Computed values

r2SCAN+rVV10 predicts that the reaction Si2H6(g) → SiH3* + SiH3* (dissociative adsorption; the two halves go to the two atoms of one dimer) at whichever two nearby dimer atoms give the lowest path (bare Si and bare Si) on clean (001) surface of silicon with 2×1 periodicity (slab model with a 2.36 nm² lateral cell) has a d(Si–Si) in the product, shorter of two new bonds of 2.34 Å and a product Si-Si bond distance (longer of the two bonds formed) of 2.35 Å. r2SCAN+rVV10 predicts that the reaction SiHCl(g) → SiHCl* (addition to dangling bonds; the Si atom bridges the two sites) at an atom of a step's edge and the lower terrace's nearest (bare Si and bare C) on otherwise H-terminated 4H-SiC(0001̄) with bilayer steps (slab model with a 2.62 nm² lateral cell) has a formed Si-Si bond length in the final state (FS) of 2.50 Å and a d(Si-C) of the new bond, product of 1.91 Å. r2SCAN+rVV10 predicts that the reaction Si2H6(g) → Si2H5* + H* (dissociative adsorption) at the two atoms of one dimer (bare Si and bare Si) on clean Si(001)-2x1, one Sn in the nearest non-bonded like site of the top layer (slab model with a 2.36 nm² lateral cell) has a formed Si-Si bond length in the final state (FS) of 2.34 Å and a d(H-Si) of the new bond, product of 1.49 Å. r2SCAN+rVV10 predicts that the reaction SiCl2(g) + H* → SiHCl2* (insertion in a surface bond) at a surface Si atom on strained Si₀.₇₅Ge₀.₂₅(001)-(2×1):H, lattice-matched in plane to Si (strain −1.0%) (slab model with a 2.36 nm² lateral cell) (remark: one random arrangement of the alloy) has a formed Si-Si bond length in the final state (FS) of 2.33 Å and a d(Si-H) of the new bond, product of 1.48 Å. r2SCAN+rVV10 gives the reaction SiH2Cl2(g) → SiHCl2* + H* (dissociative adsorption) at the two atoms of one dimer (bare Si and bare Si) on clean Si(001)-2x1, one Ge in the nearest non-bonded like site of the top layer (slab model with a 2.36 nm² lateral cell) a formed Si-Si bond length in the final state (FS) of 2.32 Å and a d(H-Si) of the new bond, product of 1.49 Å. r2SCAN+rVV10 gives the reaction Si2H6(g) → SiH3* + SiH3* (dissociative adsorption) at the two atoms of one dimer (bare Si and bare Si) on H-terminated Si(001)-(2×1) apart from the reaction site, with one subsurface Sb atom directly below the reaction site (slab model with a 2.36 nm² lateral cell) a d(Si–Si) in the product, shorter of two new bonds of 2.33 Å and a product Si-Si bond distance (longer of the two bonds formed) of 2.34 Å. r2SCAN+rVV10 gives the reaction SiH3CH3(g) → SiH2CH3* + H* (dissociative adsorption) at the two atoms of one dimer (bare Si and bare Si) on clean Si0.25Ge0.75(001)-2×1, strained to the lattice of Si (−3.0%) (2.36 nm² cell) (remark: one random arrangement of the alloy) a formed Si-Si bond length in the final state (FS) of 2.34 Å and a d(H-Si) of the new bond, product of 1.49 Å.